Task: estimate the r²SCAN0 result for monoclinic VZrO4F in C2/m, No. 12.
Answer: calculated widest gap in the density of states around EF 5.324 eV and calculated E_gap (HOMO-LUMO) 5.324 eV

Task: estimate the HSE06 hybrid DFT result for a neutral Zn monovacancy in hexagonal magnesium zinc oxide (MgZnO2) in P6_3mc, No. 186 (calculated in a cell of 32 atoms).
Answer: calculated widest gap in the density of states around EF 2.248 eV, calculated E_gap (HOMO-LUMO) 0.532 eV, cell spin magnetic moment 2 μ_B and maximum spin magnetic moment on a single atom 0.571 μ_B
As measured, Mg0.5Zn0.5O (alloy) has a band gap of 4.5 eV (film, metastable solid solution).

Task: estimate the HSEsol result for orthorhombic SnPb3SSe3 in Amm2, No. 38.
Answer: calculated widest gap in the density of states around EF 0.340 eV and calculated E_gap (HOMO-LUMO) 0.340 eV

Q: What does PBE0+SOC give for a neutral Sb-on-P antisite (site 3 of 3) in Ga8P3As2Sb3 in P3m1 (48-atom cell)?
A: The calculated widest gap in the density of states around EF is 0.359 eV and the calculated E_gap (HOMO-LUMO) is 0.359 eV.

Q: What does HSE06 hybrid DFT give for P substituting for Se (next to 1 As and 1 Se) in As2Se5 in Fdd2 (1 in 20) (remark: doubtful)?
A: The calculated widest gap in the density of states around EF is 1.503 eV, the cell spin magnetic moment is 1 μ_B and the maximum spin magnetic moment on a single atom is 0.330 μ_B.

Q: What does BEEF-vdW give for substitutional As on the Se site (site 2 of 2) in trigonal W3Se2Te4 in P3m1, No. 156 (1 of 8 replaced) (remark: doubtful)?
A: The calculated widest gap in the density of states around EF is 0.540 eV.

Q: What does B3LYP give for substitutional N on the O site (3-fold site) in rhombohedral lanthanum lead tin oxide (La2PbSnO6) in R3, No. 146 (1 of 24 replaced)?
A: The calculated widest gap in the density of states around EF is 2.138 eV, the calculated E_gap (HOMO-LUMO) is 1.671 eV, the cell spin magnetic moment is 1 μ_B and the maximum spin magnetic moment on a single atom is 0.267 μ_B.

Q: What does DD-PBE0 give for Mg3MnN3 in Cmcm?
A: The calculated widest gap in the density of states around EF is 1.495 eV, the calculated E_gap (HOMO-LUMO) is 1.495 eV and the maximum spin magnetic moment on a single atom is 1.673 μ_B.

Q: What does HSE06 hybrid DFT give for orthorhombic iridium indium bismuth oxide (IrIn2BiO8) in Cmmm, No. 65 (remark: not the ground state; doubtful)?
A: The calculated widest gap in the density of states around EF is 1.413 eV.

Task: estimate the BEEF-vdW result for a neutral Te vacancy (site 1 of 4) in CdZnSeTe in P1 (32-atom cell).
Answer: calculated widest gap in the density of states around EF 0.888 eV and calculated E_gap (HOMO-LUMO) 0.888 eV

Task: estimate the DD-r²SCANH result for substitutional Sb on the P site (site 6 of 6) in monoclinic In7P6As in Cm, No. 8 (x_Sb = 8.33%).
Answer: calculated widest gap in the density of states around EF 1.168 eV and calculated E_gap (HOMO-LUMO) 1.168 eV

Q: What does MS1 give for substitutional Se on the Sb site (next to 4 Ga) in trigonal AlGaAsSb in P3m1, No. 156 (1 of 9 replaced) (remark: doubtful)?
A: The calculated widest gap in the density of states around EF is 0.208 eV.